Crystal & Space group & Case & Theory & Remark & Result \\
\hline
Sr4CuAuSb2 & No. 123 & lattice parameters set to Sr4CuAuBi2 values & r2SCAN meta-GGA & - & Voigt–Reuss–Hill shear modulus 21.51 GPa; Hill Young's modulus EH 53.26 GPa; C11 61.40 GPa; C12 28.63 GPa; C13 12.16 GPa \\
ZrPdSi & No. 189 & - & SG4 & without LO-TO splitting & top zone-centre optical mode 367 cm-1 \\